Calculated properties

| compound | symmetry | theory | result |
|---|---|---|---|
| PdPtZn3Sn2 | P63/mmc | r²SCAN | electrons per atom (filled shells, Sn 5s) 1.6; band centre from the Fermi level (filled shells, Sn 5s) -7.51 eV; electrons per atom (filled shells, Sn 5p) 2.9; band centre from the Fermi level (filled shells, Sn 5p) -3.36 eV |
| WCrB | Pnma | r²SCAN | electrons per atom (filled shells, W 5d) 4.9; band centre from the Fermi level (filled shells, W 5d) -3.81 eV; electrons per atom (filled shells, Cr 3d) 5.1; band centre from the Fermi level (filled shells, Cr 3d) -2.90 eV; electrons per atom (filled shells, B 2p) 2.6; band centre from the Fermi level (filled shells, B 2p) -4.54 eV |